Crystal  System  Functional  Remark  Mean absolute C_Q(⁷¹Ga) (all sites) [MHz]  Mean absolute value of C_Q (eQV_zz/h) for ⁷¹Ga in the 9 GaO4 units [MHz]  Mean absolute value of C_Q (eQV_zz/h) for ⁷¹Ga in the 5 GaO5 units [MHz]
amorphous In-Ga-Zn oxide (In:Ga:Zn = 2:1:2)  14 Ga atoms, defect-free, quenched sample 6  r2SCAN with semicore states  such values missed their lab check; a learned potential made the glass  20.2  18.1  24.0